{"compound": "hexagonal BeNbB", "space_group": "P63/mmc", "method": "phonons alone in r²SCAN, at 300 K", "electron λ_mfp (300 K, r2SCAN) [nm]": 32.9}
{"compound": "Y6Ir2Br7", "space_group": "C2/m", "method": "DFT (PBEsol)", "density [g/cm³]": 5.96, "density of states at the Fermi level [per eV per atom]": 0.43}
{"compound": "hexagonal BaKGe6", "space_group": "P-6m2", "system": "wavelength: 633, thickness: 10", "method": "r²SCAN+rVV10, from the optical spectrum", "plasma frequency of the Drude term [eV]": 5.73}
{"compound": "PbSn", "space_group": "P4/mmm", "method": "r²SCAN+rVV10", "density [g/cm³]": 9.40, "formation energy ΔE_cp relative to the most competing phases [meV per atom]": 99, "E_coh [eV/atom]": 3.19, "density of states at the Fermi level [per eV per atom]": 0.40}
{"compound": "rhombohedral Ga3Zn3Nb2", "space_group": "R-3m", "method": "DFT (PBEsol)", "line resistivity at 8 nm linewidth and 300 K (square cross-section) [μΩ-cm]": 31.4}
{"compound": "cubic Rh2CdO4", "space_group": "Fd-3m", "method": "r2SCAN meta-GGA", "density [g/cm³]": 7.46, "formation energy ΔE_cp relative to the most competing phases [meV per atom]": -52, "E_coh [eV/atom]": 4.38}
{"compound": "zircon VScO4", "method": "r²SCAN with independent particles and HSE06's gap", "V-number": 24.9}
{"compound": "tetragonal ZnTcRe", "space_group": "I4mm", "method": "r2SCAN meta-GGA", "cell volume per atom [Å^3/atom]": 14}